At the r2SCAN level, a Zn atom (with a share of the trapped electrons; neighbours O at 1.98, 2.01 and 2.08 Å; nearest metal In at 2.71 Å; 1.56 Å from the defect) at an O vacancy (charge 0; the missing O was bonded to 3 In and 1 Zn; nearest metals Zn at 1.6 Å, In at 2.0 Å, In at 2.3 Å, In at 2.5 Å and Zn at 3.0 Å) in am-InGaZnO4 (remark: a learned potential made the glass) shows an increase in s-electron count within the atomic sphere relative to the same atom without the defect of 0.07.